Calculated properties

[r2SCAN+rVV10] perovskite-type SrHfO3 with 1 W on the Hf sublattice and 1 vacancy on the Sr sublattice per 8 formula units, lowest arrangement found, stress-free, space group P1 (remark: not checked against measurements): effective number of neighbours coordinating hafnium = 5.9, Δr_max(Hf) from the ideal site = 0.09 Å, average distance from W to its bonded neighbors = 1.930 Å, minimum bond length around W = 1.904 Å, effective number of neighbours coordinating tungsten = 6, Δr_max(W) from the ideal site = 0.03 Å
[RPBE//rev-vdW-DF2] the reaction CH3N(CH2)CHC(CH2)O* → CH3N(CH)CHC(CH2)O* + H* on Ni/Si-terminated NiSi(010) (axes b < a < c) (remark: not checked against measurements): reaction energy with each species adsorbed separately = 0.29 eV
[r2SCAN ΔSCF on r2SCAN+rVV10 geometries] hydroxylated (-111) surface of monoclinic ZrO2 with 4.5 bridging OH groups per nm², C atom (bonded to 2 H, C and Al; C-C 1.54 Å, C-Al 1.98 Å) of intact adsorbed AlEt3, coverage 0.75 per nm² (remark: its lab check passed, but had no case like this; a bond of the surface opens): C 1s core-level binding energy (CLBE, from the surface's pre-adsorption vacuum level, aligned to one measured peak) = 287.61 eV
[r2SCAN on HSE06 geometries] monoclinic HfO2 [P21/c], C on O's site next to Ca on Hf's site, charge 0, spin 1, on the O site with 3 Hf at a mean 2.08 Å, about C1 symmetry, nucleus: Hf with 6 O at 2.10 to 2.17 Å and 1 C at 2.34 Å, 2.34 Å from the atom with the most spin (remark: the isotropic part lacks core polarization): ¹⁷⁷Hf isotropic hyperfine parameter a_iso = 48.8 MHz, ¹⁷⁷Hf anisotropic hyperfine parameter b (A∥ = a + 2b) = 4.88 MHz
[HISS] zinc-blende SiGe, P_Ge–V_Si center, an ordered alloy, net spin 0 μB at charge +1 and 1 μB at charge 0 (remark: the carrier changes its orbital on the way; such barriers missed their lab check, and real ones can be far lower): Marcus barrier for hole capture in charge state 0 = 0.01 eV
[r²SCAN] Ga-Zn-O in the amorphous phase (Ga:Zn at. ratio 1:5), O atom (bonded to 4 Zn; 3.22 Å from the defect) at an O vacancy (charge +2; the missing O was bonded to 5 Zn; nearest metals Zn at 2.3 Å, Zn at 2.3 Å, Zn at 2.4 Å, Zn at 2.6 Å and Zn at 2.7 Å) (remark: such values missed their lab check; a learned potential made the glass; includes a lasting rearrangement of the glass): ¹⁷O C_Q = 1.18 MHz, quadrupolar asymmetry = 0.89
[r2SCAN+rVV10] bare Co(0001), reaction Br* + H* → HBr (ligand's removal by adsorbed hydrogen; following HBr → Br* + H*), 0.84 nm² cell: transition-state interatomic distance of the H–Br bond made in the reaction = 1.45 Å, length of the shortest of 3 scissile H–Co bonds in the TS geometry = 2.75 Å, TS bond length r(H–Co), longest of 3 bonds broken in the reaction = 3.94 Å, length of the shortest of 3 scissile Br–Co bonds in the TS geometry = 2.75 Å, TS bond length r(Br–Co), longest of 3 bonds broken in the reaction = 4.01 Å, lower bound on ν_imag at the transition state = 145 1/cm
[DFT-LDA] perovskite BaZrO3:Al,Nb (1 Al_Zr + 1 Nb_Zr per 8 f.u.), lowest arrangement found, stress-free, space group P4/m, pseudocubic axes a ≤ b ≤ c, single domain at 0 K and fixed strain (remark: the same calculation in r2SCAN+rVV10 missed its lab check; its symmetry isn't settled): directionally averaged static relative permittivity ε_r = 71.7, zero-frequency relative permittivity along a = 71.8, static permittivity ε_b = 71.8, static dielectric constant along c = 71.6
[r²SCAN] In-Ga-O in the amorphous phase (In:Ga at. ratio 1:5), Ga atom (bonded to 4 O; 3.84 Å from the defect) at an O vacancy holding one H (charge +1; as H on metal; the missing O was bonded to 1 In and 2 Ga; nearest metals Ga at 1.8 Å, In at 2.3 Å, Ga at 3.0 Å, Ga at 3.6 Å and Ga at 3.7 Å) (remark: not checked against measurements; a learned potential made the glass; includes a lasting rearrangement of the glass; without the cell's charged background, about 0.2 eV higher per unit of positive charge; with the core hole its sign may differ): Ga 1s BE shift (initial state only) vs. mean Ga BE of the defect-free film = 0.15 eV, change in the atom's initial-state Ga 1s binding energy on introducing the defect = 0.05 eV
[RPBE ΔSCF on r2SCAN+rVV10 geometries] Rh(111) (clean surface), Mo atom (bonded to 5 Cl, and to 3 Rh of the surface) of intact adsorbed MoCl5, coverage 1.01 per nm² (remark: its lab check passed, but had no case like this; includes a rearrangement of the slab; its calibration, in a metal, may not carry over; about the mean of a spin-split line; less sure for a transition metal in a compound): Mo 3d5/2 BE (vs. E_F, one-point calibration to experiment) = 228.60 eV
[LAK on r2SCAN geometries] Ga-Zn-O in the amorphous phase (Ga:Zn at. ratio 2:1), Ga atom (bonded to 4 O at 1.78 to 1.91 Å), defect-free, quenched sample 7 (remark: such values missed their lab check; a learned potential made the glass): ⁷¹Ga quadrupolar coupling constant C_Q = 20.8 MHz
[PBE0-D3(BJ)/SMD//B3LYP-D4] aqueous cleavage of the B-O bond of BF2-OSi(OH)3 (a cluster model of borosilicate glass) by F⁻ with NH4⁺, 3 further explicit waters, etchant at 1 mol/L, its parts already together, associative path (remark: this method missed its lab check): free energy of the pre-reaction complex with respect to the isolated reactants at 25 °C = 8.0 kJ/mol, ΔG_IM relative to the sum of the isolated reactants (adduct intermediate, T = 25 °C) = -52.2 kJ/mol, Gibbs energy of the second transition state relative to the separated reactants (B-F forms, B-O breaks and H transfer, 25 °C) = 29.5 kJ/mol, ΔG of the product complex vs. separated reactants (25 °C) = -66.4 kJ/mol
[ωB97M-V//r2SCAN+rVV10 with a CCSD(T) cluster correction] OH-covered SiO2 (0001) surface (α-quartz model) with 9.7 silanediol-type hydroxyls per nm², counted as OH, etch step (*O)2Si(OH)2 + HF(g) + NH3(g) → (*O)2SiF(OH) + H2O(g) + NH3(g) (HF replacing OH, with NH3 as the proton's relay), 1.44 nm² cell (remark: not checked against measurements): reaction energy ΔE = E(separated products) − E(separated reactants) = -0.10 eV, reaction energy with products still adsorbed, relative to the separated reactants = -0.77 eV, energy to desorb both gaseous products = 0.67 eV
[LAK on r2SCAN geometries] In-Ga-Zn oxide (amorphous, 3:1:1 metal atomic ratio), O atom (bonded to 3 In and 1 Ga at 2.00 to 2.32 Å), defect-free, quenched sample 6 (remark: such values missed their lab check; a learned potential made the glass): ¹⁷O C_Q = 2.24 MHz
[HSE06-D3(BJ) on r2SCAN+rVV10 geometries] bilayer of WSiGeN4 (N-Si-N-W-N-Ge-N from the bottom) in AbBcBbA AcCbCcA stacking, sites lettered from the bottom, anions in capitals (remark: not checked against measurements): change in electrostatic potential from the bottom vacuum to the top vacuum = -1001.9 mV
[harmonic transition-state theory on rev-vdW-DF2] NH3* → NH2* + H* on EtCp-precovered Ir(211) (1.6 EtCp/nm²), 1.82 nm² cell (remark: this method missed its lab check on clean surfaces' barriers; any barrier to entering the layer is left out): log₁₀ of the reaction probability per gas-surface collision at 300 °C, without blocking by the layer = -0.1